Relaxed structures from a DFT study of a vacancy of Al in Al2O3 (C2/m)

They can include metastable forms and reference structures, such as a clean host or a free molecule. Learned potentials proposed many of the starting structures, and made any amorphous part.

A periodic cell (Al75O114, charge -3), relaxed in HSE06:
189
Lattice="1.3533 11.64 -5.4554 -10.4556 5.82 -5.4297 3.1978 7.275 10.8979" pbc="T T T"
Al -8.479 17.449 -9.302
O -8.05 11.605 -7.602
O -8.043 14.541 -7.599
O -8.07 17.458 -7.576
Al -5.178 13.096 -7.064
Al -5.214 16.03 -7.028
O -4.247 11.641 -6.763
O -4.28 14.574 -6.762
Al -8.34 10.158 -6.454
Al -8.321 13.074 -6.465
Al -2.441 14.549 -6.424
Al -8.338 15.993 -6.446
O -6.51 13.09 -5.9
O -6.501 10.175 -5.803
O -6.519 16.042 -5.808
O -6.507 18.94 -5.802
O -0.723 11.64 -5.675
O -2.633 10.115 -5.067
O -8.517 11.598 -5.138
O -2.647 13.167 -5.072
O -8.512 14.588 -5.127
O -2.59 16.035 -5.074
O -8.48 8.728 -5.048
Al -0.773 10.231 -4.488
Al -0.785 13.036 -4.479
Al -6.663 5.835 -4.396
Al -6.656 8.765 -4.419
Al -6.693 11.698 -4.403
Al -6.704 14.512 -4.387
Al -6.667 17.462 -4.43
Al -6.654 20.406 -4.435
O 1.082 10.154 -4.157
O -4.824 8.736 -4.101
O -4.835 11.645 -4.113
O 1.077 13.103 -4.146
O -4.849 14.596 -4.115
O -4.817 17.505 -4.121
Al -3.883 7.288 -3.821
Al -3.896 10.199 -3.827
Al -3.94 13.123 -3.842
Al -3.893 16.037 -3.838
O -7.101 13.1 -3.436
O -6.943 4.362 -3.281
O -6.948 7.304 -3.279
O -1.047 8.715 -3.33
O -6.969 10.213 -3.287
O -1.082 11.627 -3.251
O -1.038 14.55 -3.331
O -6.973 16.013 -3.291
O -6.948 18.937 -3.308
O -3.397 13.113 -2.192
O -3.495 4.383 -2.113
O -3.497 7.297 -2.11
O -3.473 10.192 -2.124
O -3.473 16.025 -2.136
O -3.509 18.923 -2.125
Al -0.641 5.763 -1.617
Al -6.556 7.338 -1.578
Al -0.656 8.709 -1.624
Al -6.564 10.333 -1.58
Al -0.648 11.632 -1.579
Al -0.662 14.541 -1.625
Al -6.561 15.898 -1.582
Al -0.642 17.464 -1.616
Al -6.551 18.923 -1.599
Al -6.57 21.932 -1.599
O 0.259 4.283 -1.345
O -5.637 5.858 -1.297
O 0.274 7.244 -1.345
O -5.647 8.809 -1.299
O 0.273 10.167 -1.316
O 0.276 13.096 -1.305
O 0.269 15.997 -1.327
O -5.654 17.431 -1.318
O -5.645 20.414 -1.322
O -5.561 11.682 -1.157
O -5.566 14.539 -1.157
Al -3.791 5.837 -0.976
Al -3.806 8.767 -0.965
Al -3.736 11.675 -1.031
Al 2.115 13.093 -0.997
Al -3.741 14.541 -1.029
Al -3.812 17.452 -0.981
Al -3.795 20.39 -1.012
O -1.962 2.911 -0.371
O -1.946 5.824 -0.372
O -1.947 8.724 -0.367
O -1.943 14.569 -0.371
O -1.951 17.471 -0.377
O -7.881 10.205 -0.347
O -1.941 11.629 -0.347
O -7.837 13.096 -0.256
Al -5.921 13.104 -0.058
O -3.965 13.103 0.231
O -3.945 7.293 0.384
O -3.918 10.183 0.406
O 1.954 11.662 0.376
O 1.951 14.552 0.37
O -3.922 16.014 0.396
O -3.951 18.902 0.367
O -3.926 21.808 0.384
Al -2.092 4.351 0.991
Al -2.085 7.274 0.993
Al -2.108 10.182 1.01
Al -8.119 11.66 1.025
Al -2.216 13.095 1.007
Al -2.119 16.006 1.002
Al -2.109 18.913 0.987
O -0.248 4.378 1.317
O -0.234 7.274 1.311
O -6.158 8.829 1.349
O -0.26 10.176 1.328
O -0.306 13.096 1.324
O -0.279 16.001 1.317
O -6.16 17.349 1.335
O -0.269 18.917 1.313
O -6.163 20.32 1.316
O -6.247 11.788 1.362
O -6.248 14.401 1.361
Al 0.659 2.905 1.607
Al 0.72 5.826 1.599
Al -5.251 7.345 1.622
Al 0.71 8.726 1.599
Al -5.23 10.344 1.63
Al 0.642 11.65 1.607
Al 0.644 14.541 1.609
Al -5.228 15.841 1.631
Al 0.649 17.457 1.615
Al -5.255 18.835 1.599
Al -5.251 21.796 1.6
O -2.396 5.822 2.129
O -2.386 8.713 2.139
O -2.422 11.636 2.143
O -2.427 14.551 2.136
O 3.447 16.019 2.127
O -2.389 17.472 2.14
O -2.389 20.368 2.126
Al -6.668 13.088 2.909
O 1.056 2.905 3.317
O 1.061 5.799 3.317
O 1.056 8.751 3.315
O -4.767 10.19 3.324
O 1.048 11.65 3.315
O 1.043 14.542 3.32
O -4.768 15.985 3.324
O 1.041 17.442 3.314
O 1.043 20.392 3.313
O -4.904 13.089 3.436
Al -1.993 8.718 3.846
Al -2.032 11.64 3.847
Al -2.037 14.549 3.844
Al -2.004 17.471 3.858
O -6.866 11.646 4.05
O -1.049 7.27 4.124
O -1.089 10.192 4.132
O -1.098 13.094 4.141
O -6.868 14.522 4.051
O -1.094 15.994 4.133
Al 0.861 7.274 4.412
Al 0.755 10.189 4.446
Al 0.845 18.919 4.445
Al 0.754 4.361 4.451
Al -5.1 11.631 4.512
Al 0.754 13.095 4.461
Al -5.1 14.552 4.516
Al 0.753 16.01 4.465
O -3.301 8.718 5.084
O 2.573 10.173 5.077
O -3.289 11.631 5.126
O 2.601 13.084 5.073
O -3.29 14.545 5.128
O 2.59 15.996 5.07
O 0.569 5.814 5.81
O 0.572 8.734 5.804
O 0.602 11.642 5.817
O 0.606 14.529 5.826
O -5.262 13.089 5.929
Al 2.454 11.599 6.44
Al 2.451 14.545 6.43
Al 2.338 8.706 6.453
Al -3.451 10.187 6.468
O -1.613 10.192 6.777
O -1.614 13.102 6.798
Al -0.694 8.729 7.07
Al -0.679 11.645 7.077
O 2.141 7.273 7.596
O 2.086 10.165 7.578
O 2.157 13.067 7.569
Al 2.527 10.051 9.283
